First-principles data

We ran HSE06 on a complex of a C interstitial defect and a Ga substitutional in silicon-I (net spin 0 μB at charge +1 and 1 μB at charge 0, in a metastable form at charge +1) (remark: one charge would lose its carrier to a band) and found that its generalised configuration coordinate offset ΔQ between the +1 and 0 charge states is 0.87 amu^½ Å and its largest atomic displacement between the +1 and 0 charge states is 0.07 angstrom.

We ran DD-r2SCAN on a complex of an O vacancy and a P atom occupying a Si lattice site in α-quartz silicon dioxide (net spin 0 μB at charge +1 and 1 μB at charge 0, in a metastable form at charge 0) and found that its generalised configuration coordinate offset ΔQ between the +1 and 0 charge states is 6.69 amu^½ Å and its largest atomic displacement between the +1 and 0 charge states is 0.66 angstrom.

We ran DD-r2SCAN on a Zr vacancy in baddeleyite (zirconium oxide) (net spin 1 μB at charge -1 and 0 μB at charge -2, in a metastable form at charge -1) (remark: one charge is never the lowest (negative U)) and found that its generalised configuration coordinate offset ΔQ between the -1 and -2 charge states is 3.66 amu^½ Å and its largest atomic displacement between the -1 and -2 charge states is 0.41 angstrom.

We ran r2SCAN on an Ir interstitial defect in monoclinic hafnium dioxide (net spin 2 μB at charge +5 and 1 μB at charge +4) (remark: an unsure charge correction; one charge would lose its carrier to a band) and found that its generalised configuration coordinate offset ΔQ between the +5 and +4 charge states is 2.22 amu^½ Å and its largest atomic displacement between the +5 and +4 charge states is 0.13 angstrom.

When a complex of a Ga vacancy and an As atom occupying a N lattice site in wurtzite gallium(III) nitride (net spin 1 μB at charge -2 and 0 μB at charge -3) is calculated with HSE06, the generalised configuration coordinate offset ΔQ between the -2 and -3 charge states is 1.80 amu^½ Å and the largest atomic displacement between the -2 and -3 charge states is 0.18 angstrom.

When P on N's site in beta-Si3N4 [P63/m] (on the N site with 3 Si neighbours at a mean 1.73 Å, net spin 0 μB at charge +2 and 1 μB at charge +1) is calculated with HISS (remark: one charge is never the lowest (negative U)), the generalised configuration coordinate offset ΔQ between the +2 and +1 charge states is 3.87 amu^½ Å and the largest atomic displacement between the +2 and +1 charge states is 0.59 angstrom.

We ran HSE06 on an Au interstitial defect in α-aluminium oxide [No. 167] (net spin 0 μB at charge +3 and 1 μB at charge +2, in a metastable form at charge +2) (remark: the same atoms are lower as another defect) and found that its generalised configuration coordinate offset ΔQ between the +3 and +2 charge states is 2.16 amu^½ Å and its largest atomic displacement between the +3 and +2 charge states is 0.19 angstrom.

When a Hg atom occupying a Ga lattice site in IGZO [No. 10] (with its cations ordered, net spin 1 μB at charge 0 and 0 μB at charge -1) is calculated with r2SCAN, the generalised configuration coordinate offset ΔQ between the 0 and -1 charge states is 1.85 amu^½ Å and the largest atomic displacement between the 0 and -1 charge states is 0.15 angstrom.

When a C interstitial defect in wurtzite aluminum nitride [No. 186] (net spin 1 μB at charge +1 and 2 μB at charge 0) is calculated with DD-r2SCAN (remark: the spin is unsure), the generalised configuration coordinate offset ΔQ between the +1 and 0 charge states is 1.47 amu^½ Å and the largest atomic displacement between the +1 and 0 charge states is 0.24 angstrom.

We ran r2SCAN on a Hf vacancy in hafnon (hafnium orthosilicate) (net spin 1 μB at charge -1 and 0 μB at charge -2) (remark: one charge is never the lowest (negative U)) and found that its generalised configuration coordinate offset ΔQ between the -1 and -2 charge states is 1.86 amu^½ Å and its largest atomic displacement between the -1 and -2 charge states is 0.10 angstrom.

We ran HISS on a Ru substitutional in diamond-cubic germanium [No. 227] (net spin 0 μB at charge 0 and 1 μB at charge -1) and found that its generalised configuration coordinate offset ΔQ between the 0 and -1 charge states is 3.08 amu^½ Å and its largest atomic displacement between the 0 and -1 charge states is 0.13 angstrom.

We ran DD-r2SCAN on a Hg atom occupying a Si lattice site in zinc-blende SiGe (an ordered alloy, net spin 1 μB at charge -1 and 0 μB at charge -2) and found that its generalised configuration coordinate offset ΔQ between the -1 and -2 charge states is 1.98 amu^½ Å and its largest atomic displacement between the -1 and -2 charge states is 0.08 angstrom.